Simulation summary

| formula | space group | case | functional | remark | result |
|---|---|---|---|---|---|
| Ba2Ru3O8 | C2/m | -3.6% biaxial strain in the (001) plane, other dimensions held | PBEsol | - | theoretical band gap 0.00 eV |
| Pt6Ag2Zn | Fmmm | +3.6% biaxial strain in the (001) plane, other dimensions held | HISS | - | theoretical band gap 0.00 eV |
| La2PdAs2 | P63/mmc | +3% biaxial strain in the (0001) plane | r2SCAN | - | energy relative to the unstrained cell 23.64 meV/atom; mean in-plane stress, positive in tension 4.879 GPa |
| Cs4Au2AsP | Amm2 | -2.4% uniaxial strain along [100] | TASK | - | hole mass (harmonic mean over directions) 1.206 m_e |
| Pb2Lu2O5 | P4/mmm | - | HISS+SOC | - | volume 16.1 Å³/atom |
| AgPtCuAl5 | P4mm | +1.5% uniaxial strain along [001], other dimensions held | r2SCAN | - | mean distance to the nearest neighbour 2.685 Å; shortest distance from Pt to its first shell of neighbours 2.657 Å; longest distance from Pt to its first shell of neighbours 2.829 Å |
| Cs6OSe2 | P-3m1 | at 1.5 GPa | r2SCAN | - | electron effective mass 0.47 m_e |
| NiPtSi2 | Pmn21 | - | SCAN | doubtful: it includes the strain energy of another functional's geometry | formation energy -0.67 eV/atom |
| ordered AlP0.5As0.5 | Pmn21 | -2.4% uniaxial strain along [010] | vdW-DF-cx | - | hole mass (harmonic mean over directions) 0.397 m_e |
| Na2CdGeS4 | I-42m | - | PBEsol | - | formation energy -0.76 eV/atom |
| LaTaO4 | Pbca | -1.2% biaxial strain in the (001) plane | rev-vdW-DF2 | - | electron effective mass 0.52 m_e |
| Li8ZrSnO8 | Amm2 | - | HSE06 | doubtful | hole mass (harmonic mean over directions) 4.731 m_e |
| ilmenite-type CuVO3 | R-3 | - | r2SCAN-L | - | theoretical band gap 0.65 eV |
| Bi4SSeTe4 | R3m | +1% uniaxial strain along [11-20] | r2SCAN+rVV10 | - | volume 32.5 Å³/atom |
| C22H17N | C2 | at 1 GPa | TPSSh | - | theoretical smallest direct gap 3.533 eV |
| Sc3Hf2TaRu6 | Cmmm | - | r2SCAN | - | bulk modulus 189 GPa |
| beta-PbO | Pbcm | at 2 GPa | r2SCAN+rVV10 | - | electron effective mass 0.29 m_e |
| MnAl2TiO6 | R3 | -0.5% biaxial strain in the (0001) plane | PBEsol | not the ground state | largest spin moment on one atom 4.016 μB; energy relative to the unstrained cell 0.691 meV/atom; mean in-plane stress, positive in tension -2.370 GPa |
| Co3Cu2Ni | C2/m | - | SevenNet-0 (machine-learned potential) | - | lowest optical phonon at the zone centre (negative if imaginary) 102.6 cm⁻¹ |
| Sr4TiGeO8 | Cmmm | on the lattice of Sr4SiGeO8 | PBEsol | doubtful | electron effective mass 1.43 m_e |
| In5N3PAs | R3m | - | PBEsol | doubtful | density of states within about 0.2 eV of the Fermi level 0.108 states/eV per atom |
| Cs2ZnCdAs2 | P-4m2 | - | SCAN | - | volume 30.1 Å³/atom |
| SnHfBr6 | C2/m | - | PET-OMat-S+D3(BJ) (machine-learned potential) | - | shear modulus (Hill average) 9.18 GPa; Young's modulus (Hill average) 23.42 GPa; Poisson's ratio (Hill average) 0.276 |
| SrWAs3 | C2/m | - | r2SCAN | - | density 6.038 g/cm³; mean distance to the nearest neighbour 2.580 Å; lattice constant a 16.62 Å; lattice constant b 4.500 Å; lattice constant c 7.456 Å; β of the conventional cell 101.8 ° |